Q: What does r2SCAN+rVV10 give for monoclinic Zr2NiGe2 (space group C2/m, no. 12)?
A: The electronic density of states near the Fermi level (within about 0.2 eV) is 0.506 states/eV per atom.

Task: estimate the OFR2 result for a neutral Ti-on-Cu antisite in cubic TiCo4Cu (space group F-43m, no. 216) (24-site supercell, all Δμ = 0 relative to the elemental phases) (remark: doubtful: it includes the strain energy of another functional's geometry).
Answer: formation energy E_f -1.40 eV